Computed values

| Crystal | Symmetry | Case | Theory | Remark | Result |
|---|---|---|---|---|---|
| AgCuSnTe3 | P21/m | (010) surface, 8.6 Å film | DFT-PBEsol | doubtful | N(E) within ~0.2 eV of E_F 0.412 states/eV per atom |
| GaPdRu2Sc4(11-20) | R-3m | 11.4 Å thick | HSEsol | - | WF 3.9 eV |
| BiCdCsBr6 | P312 | cadmium-site indium, site fraction 1/6 | DFT-PBEsol | - | cell spin magnetic moment 1 Bohr magnetons; maximum site-projected spin moment 0.362 Bohr magnetons |
| InLuBa2Se5 | P21 | neutral indium vacancy, vs. pure elements, 36 atoms/cell | DFT-HSE06 | - | defect formation enthalpy ΔH_f 3.6 eV |
| NiAs-type cobalt monoantimonide(11-20) | - | 3.8 Å thick | DFT-HSE06 | - | magnetization M 0.9 μ_B/atom |
| KPdH | Cmcm | neutral K vacancy, 36-atom cell, from the pure elements | r2SCAN+D3(BJ)-ATM | - | defect formation enthalpy ΔH_f 2.7 eV |
| dititanium carbide | I41/amd | titanium-site ruthenium, site fraction 1/16 | HISS | - | N(E) within ~0.4 eV of E_F 0.459 states/eV per atom |
| scheelite-type barium tungstate | - | tungsten-site cerium, site fraction 1/4 | DFT-PBEsol | - | cell spin magnetic moment 2 Bohr magnetons; maximum site-projected spin moment 0.397 Bohr magnetons |
| Zn2HgS3 | P21 | - | BEEF-vdW | - | calculated largest eigenvalue gap in the neighborhood of the Fermi level 0.969 eV; calculated HOMO-LUMO gap 0.969 eV |
| Ta2ZrC | Cmmm | - | SevenNet-l3i5 (machine-learned potential) | - | volume per atom 17 Å³ per atom |
| Mo2WTaC4(11-20) | P3m1 | 4.4 Å thick | DFT-r2SCAN | - | WF 4.3 eV |
| Ga3In3As2Sb4 | Pmm2 | gallium-site boron (site 1 of 3), site fraction 1/6 | DFT-r2SCAN | - | unit cell dimension a 4.318 Å; lattice parameter b 4.327 Å; unit cell dimension c 18.45 Å; mean dopant–neighbour distance over the 4 closest atoms 2.360 Å; ΔV/V (per-atom volumes) -3.579 % |
| Al8W3(100) | C2/m | 8.9 Å thick | DFT-HSE06 | - | N(E) within ~0.2 eV of E_F 0.409 states/eV per atom |
| SrHgPb | Cmc21 | Ta substituting for Sr, 1 in 8 | DFT-HSE06 | - | N(E) within ~0.4 eV of E_F 0.309 states/eV per atom |
| MnAuCs2Br6 | I4/mmm | neutral native gold interstitial, cell size N_atoms = 30 | DFT (LDA) | - | cell spin magnetic moment 13 Bohr magnetons; maximum site-projected spin moment 4.136 Bohr magnetons |
| HgCd2Zn3Te6 | Cm | - | DFT-HSE06 | - | mean Zn–neighbor distance (4 nearest neighbors) 2.691 Å |